solution-phase Si-Si bond oxidation of Si(SiH₃)₂F-SiH₃ (Si cluster model, oxidizer: H₂O₂, solvent: water), explicit solvation by 3 extra waters, 1 molar etchant, oxidation in more than one elementary step by LC-ωPBE-D3(BJ)/SMD//B3LYP-D4 (remark: this method missed its lab check; in ωB97M-V/SMD it lies below a neighboring minimum, so is no barrier from that side) => Gibbs free energy of the first transition state (Si-O bond formation and H transfer) relative to the separated reactants at 25 °C 41.5 kJ/mol
Si–O bond-breaking reaction of the HF₂⁻ anion with the silylated oxide or low-κ film model cluster SiF₃-OSi(CH₃)₃ in water, microsolvated by 3 extra waters, 1 mol/L etchant, associative route by ωB97M-V/SMD//B3LYP-D4 (remark: this method missed its lab check; no saddle was found, so a constrained structure stands in for it) => Gibbs free energy of the first transition state (Si-F bond formation) relative to the separated reactants at 25 °C 30.1 kJ/mol
oxidative attack of the aqueous HO₂⁻ ion on the Ge–Si bond of Ge(OSiH₃)(SiH₃)₂-SiH₃ (a model cluster for SiGe covered by its native oxide), explicit solvation by 3 extra waters, 1 molar etchant, oxidation in more than one elementary step by LC-ωPBE-D3(BJ)/SMD//B3LYP-D4 (remark: this method missed its lab check; no saddle was found, so a constrained structure stands in for it) => Gibbs free energy of the first transition state (Ge-O bond formation) relative to the separated reactants at 25 °C 20.6 kJ/mol
cleavage of the Si–O bond by H₃PO₄ in water for the Si(OSiH₃)₂(OH)-OSiH₃ cluster model of SiO₂, microsolvated by 3 extra waters, 1 mol/L etchant, associative route by ωB97M-V/SMD//B3LYP-D4 (remark: this method missed its lab check; in ωB97M-V/SMD it lies below a neighboring minimum, so is no barrier from that side) => free energy of TS1 with respect to the isolated reactants at 25 °C (Si–O formation with 2 H transfers) 71.1 kJ/mol
the aqueous cleavage of the Ge-O bond of GeF3-OGe(OH)3 (a cluster model of GeO2) by H2O2 (keeping its O-O bond), 3 further explicit waters, etchant at 1 mol/L, associative path by r2SCAN-D4/SMD//B3LYP-D4 (remark: this method missed its lab check; no saddle was found, so a constrained structure stands in for it; in ωB97M-V/SMD it lies below a neighboring minimum, so is no barrier from that side) => Gibbs free energy of the first transition state (Ge-O bond formation) relative to the separated reactants at 25 °C 15.9 kJ/mol
hydrolysis of the B-O bond in BF₂-OSi(OH)₃ (a borosilicate glass cluster model) by water in aqueous solution, neat H₂O, associative path, 3 added explicit H₂O by LC-ωPBE-D3(BJ)/SMD//B3LYP-D4 (remark: this method missed its lab check; no saddle was found, so a constrained structure stands in for it; in ωB97M-V/SMD it lies below a neighboring minimum, so is no barrier from that side) => Gibbs free energy of the first transition state (B-O bond formation) relative to the separated reactants at 25 °C 10.1 kJ/mol
aqueous Si-H bond oxidation with AcOOH as the oxidant in the SiH₂(GeH₃)-H cluster used to model SiGe, explicit solvation by 3 extra waters, 1 molar etchant, oxidation in more than one elementary step by PBE0-D3(BJ)/SMD//B3LYP-D4 (remark: this method missed its lab check; in ωB97M-V/SMD it lies below a neighboring minimum, so is no barrier from that side) => free energy of TS1 with respect to the isolated reactants at 25 °C (Si–O formation with 2 H transfers) 78.6 kJ/mol
Ge–Si bond cleavage in Ge(SiH₃)F₂-SiH₃ (a cluster model of SiGe) by OH⁻ in aqueous solution, microsolvated by 3 extra waters, 1 mol/L etchant, associative route by LC-ωPBE-D3(BJ)/SMD//B3LYP-D4 (remark: this method missed its lab check; no saddle was found, so a constrained structure stands in for it) => Gibbs free energy of the first transition state (Ge-O bond formation) relative to the separated reactants at 25 °C 33.7 kJ/mol